First-principles data

## amorphous Al2O3 with 7.2 OH per nm², reaction O-H* + Ti(NMe2)4 → O-Ti(NMe2)3* + HNMe2 (Ti(NMe2)4 = tetrakis(dimethylamido)titanium), 1.11 nm² cell
r2SCAN+rVV10 results
remark: one patch of a glass that a learned potential made; other bonds change too; the slab has a lower form
dTS(H–N) of the bond formed in the reaction: 1.66 Å
dTS(Ti–O) of the bond formed in the reaction: 2.34 Å
dTS(O–H) of the bond cleaved in the reaction: 1.01 Å
dTS(Ti–N) of the bond cleaved in the reaction: 1.98 Å
lower bound on the imaginary frequency of the transition state: 208 cm^-1
ZPE correction to ETS (reference: separated reactants): 0.09 eV

## wurtzite GaN (P63mc), interstitial F, charge +1, C1 symmetry, local vibrational mode: the highest of 2, mainly a stretch of N-F
RPBE at r2SCAN's lattice results
remark: may lie within the host's longitudinal optical band
harmonic frequency ω: 740 cm^-1

## zinc-blende aluminum arsenide (F-43m, No. 216), cobalt substituting for aluminum (Co_{Al}), -1 charge state with 3 unpaired e⁻
hybrid DFT (HSE06) results
shortest Co–As distance around Co (×4): 2.44 Å
Co–As bond-stretching force constant (4 nearest As neighbours): 5.1 eV/Å²

## 4H-SiC (P63mc), interstitial Ta, in its lowest form at each charge
hybrid DFT (HSE06) results
remark: not checked against measurements
thermodynamic transition level ε(+3/+2) relative to the valence band maximum at a hydrostatic volumetric strain of -1.5%: 1.082 eV
thermodynamic transition level ε(+3/+2) relative to the valence band maximum at a hydrostatic volumetric strain of +1.5%: 1.084 eV
Fermi level above EV at which the stable charge state changes between +3 and +2, with -2% biaxial strain in the (001) plane: 1.028 eV
Fermi level above EV at which the stable charge state changes between +3 and +2, with +2% biaxial strain in the (001) plane: 0.922 eV
Fermi level above EV at which the stable charge state changes between +3 and +2, for the lowest-energy defect orientation at -1% strain under uniaxial stress along [100]: 1.022 eV
Fermi level above EV at which the stable charge state changes between +3 and +2, for the lowest-energy defect orientation at +1% strain under uniaxial stress along [100]: 1.040 eV

## a-InGaZnO4 containing one V_O (cooling rate = 270 K/ps), sample mean, EF at the conduction-band edge, referenced to ½O2
hybrid DFT (HSE06) results
remark: a learned potential made the glass; not checked against measurements
E_f + Em (lowest formation energy, long-range migration barrier), q = +2: 3.59 eV

## a-Si4O5N2, one CO molecule, guest in the most stable position of one cell, its centre 2.69 Å from the nearest atom of the empty glass, nearest guest–host pair C–O at 2.78 Å
r2SCAN on r2SCAN+rVV10 geometries results
remark: not checked against measurements; a learned potential made the glass; for the intact gas, which may also react with the glass
incorporation energy relative to the isolated gas species (negative if bound): 0.13 eV

## O⁻ formation from gaseous NbO(OH)2 by electron-induced ion-pair dissociation, leaving Nb(OH)2⁺
B2GP-PLYP-D3(BJ)//ωB97X-D3(BJ) results
remark: not checked against measurements
thermodynamic threshold (T = 0 K): 13.09 eV

## isolated slab with 8 metal-atom layers built from bulk P21/c HfO2 in the (110) orientation, per face and per 38 Å² cell: 3 O exchanged, each for 2 F
r2SCAN+rVV10 results
remark: not checked against measurements
longitudinal surface stress along the 5.25 Å edge of the surface cell (negative if compressive): -0.61 N/m
transverse surface stress (90° to the 5.25 Å cell axis, tensile > 0): -1.73 N/m
absolute off-diagonal component of the surface stress tensor, with one axis along the 5.25 Å cell edge: 0.44 N/m